crystal & case & theory & remark & result \\
\hline
silylated SiO2 (α-cristobalite, (101) face) with 2.4 –OSi(CH₃)₃ and 2.4 residual OH per nm² & surface Si atom (bonded to O and 2 C, and to O of the adsorbate; 1.2 Å below the adsorbate-free surface's top heavy atom) beside reacted butanal (turned into C5H11O (with CH3 from the slab, on Si)), areal coverage of 0.61 per square nanometer & PBEsol ΔSCF on r2SCAN+rVV10 geometries & its lab check passed, but had no case like this; one of several forms of this termination; other products may be lower & core-level Si 2p3/2 binding energy (from the vacuum level of the adsorbate-free surface, calibrated to one measured line) 106.14 eV; core-level Si 2p3/2 binding-energy shift (relative to the substrate's own line) -1.45 eV \\
Si(100)-(2×1), with one Cl on each dimer atom & surface Si atom (bonded to 3 Si, and to I of the adsorbate; 1.9 Å below the adsorbate-free surface's top heavy atom) beside reacted SiH2I2 (split into ClH2ISi (with Cl from the slab, with no bond to the surface) and I (on Si)), coverage 0.85 per nm² & r2SCAN ΔSCF on r2SCAN+rVV10 geometries & its lab check passed, but had no case like this; other products may be lower & core-level Si 2p3/2 binding energy (from the vacuum level of the adsorbate-free surface, calibrated to one measured line) 105.53 eV; core-level Si 2p3/2 binding-energy shift (relative to the substrate's own line) 0.61 eV; initial-state part of the Si 2p3/2 shift (relative to the substrate's own line) 0.50 eV; final-state (screening) part of the Si 2p3/2 shift (relative to the substrate's own line) 0.11 eV \\
bare NiSi(010), in the setting Pnma, whose b is the shortest axis & surface Si atom (bonded to 4 Ni, and to B of the adsorbate; 0.1 Å above the adsorbate-free surface's top heavy atom) beside reacted BCl3 (split into BCl2 (on Ni and Si) and Cl (on Si)), coverage 0.89 per nm² & r2SCAN ΔSCF on r2SCAN+rVV10 geometries & its lab check passed, but had no case like this; the thin slab distorts; the surface is metastable, as it has a lower form; other products may be lower & core-level Si 2p3/2 binding energy (from the Fermi level, calibrated to one measured line) 98.78 eV; core-level Si 2p3/2 binding-energy shift (relative to the substrate's own line) -0.79 eV; initial-state part of the Si 2p3/2 shift (relative to the substrate's own line) -0.69 eV; final-state (screening) part of the Si 2p3/2 shift (relative to the substrate's own line) -0.10 eV \\